Calculated properties

Mo(110)-(2×1)-O (θ = 1/2, 3-fold hollow sites), surface Mo atom (bonded to O and 10 Mo, and to 2 O of the adsorbate; 1.1 Å below the adsorbate-free surface's top heavy atom) beside reacted acetylacetone (enol) (split into C5H7O2 (on Mo) and H (on Mo)), at a coverage of 0.89/nm²
functional: RPBE ΔSCF on r2SCAN+rVV10 geometries
remark: its lab check passed, but had no case like this; other products may be lower
core-level Mo 3d5/2 binding energy (from the Fermi level, calibrated to one measured line): 228.37 eV
core-level Mo 3d5/2 binding-energy shift (relative to the substrate's own line): 0.47 eV